Simulation summary

[DFT-r2SCAN] orthorhombic NbMo2B4 [Immm, orthorhombic]: CIE L* = 84, a* value = 1, color parameter b* = 12, colour coordinate C* (CIELAB) = 12
[DFT-r2SCAN] cubic ScMg2Au [F-43m, cubic]: CIE L* = 71, a* value = 5, color parameter b* = 5, colour coordinate C* (CIELAB) = 7
[DFT-r2SCAN] rhombohedral Y3Ni7Al2 [R-3m, rhombohedral]: CIE L* = 80, a* value = 5, color parameter b* = 7, colour coordinate C* (CIELAB) = 9
[DFT-r2SCAN] orthorhombic MgZr5Ni6 [Immm, orthorhombic]: CIE L* = 74, a* value = -2, color parameter b* = 1, colour coordinate C* (CIELAB) = 2
[DFT-r2SCAN] Nb2Ni3Ir3 [Pmmm]: CIE L* = 84, a* value = -1, color parameter b* = 2, colour coordinate C* (CIELAB) = 2
[r2SCAN+rVV10] rhombohedral PdIrTe6 [R-3, rhombohedral]: CIE L* = 84, a* value = 0.00, color parameter b* = 4, colour coordinate C* (CIELAB) = 4
[DFT-r2SCAN] orthorhombic Ca2Au3In4 [Pnma, orthorhombic]: CIE L* = 82, a* value = 0.00, color parameter b* = -2, colour coordinate C* (CIELAB) = 2
[DFT-r2SCAN] monoclinic niobium diantimonide [C2/m, monoclinic]: CIE L* = 76, a* value = 0.00, color parameter b* = -2, colour coordinate C* (CIELAB) = 2
[DFT-r2SCAN] orthorhombic VW2Mo3 [Cmmm, orthorhombic]: CIE L* = 80, a* value = 2, color parameter b* = -1, colour coordinate C* (CIELAB) = 2
[DFT-r2SCAN] SrIr2In2 [P21/m]: CIE L* = 81, a* value = 1, color parameter b* = 5, colour coordinate C* (CIELAB) = 5
[DFT-r2SCAN] tetragonal Zr2Nb2Pt [I4/mmm, tetragonal]: CIE L* = 83, a* value = 1, color parameter b* = 4, colour coordinate C* (CIELAB) = 4
[DFT-r2SCAN] orthorhombic ScPd6Ga [Cmmm, orthorhombic]: CIE L* = 80, a* value = 1, color parameter b* = -2, colour coordinate C* (CIELAB) = 2
[DFT-r2SCAN] tetragonal Nb2VRh9 [P4/mmm, tetragonal]: CIE L* = 86, a* value = -1, color parameter b* = -1, colour coordinate C* (CIELAB) = 2
[DFT-r2SCAN] orthorhombic V6Mo5Ir [Immm, orthorhombic]: CIE L* = 81, a* value = 2, color parameter b* = 3, colour coordinate C* (CIELAB) = 3
[DFT-r2SCAN] trigonal PtCuZn [P3m1, trigonal]: CIE L* = 82, a* value = -1, color parameter b* = 5, colour coordinate C* (CIELAB) = 5
[DFT-r2SCAN] SrCaPd2 [P4/mmm]: CIE L* = 82, a* value = 2, color parameter b* = 12, colour coordinate C* (CIELAB) = 13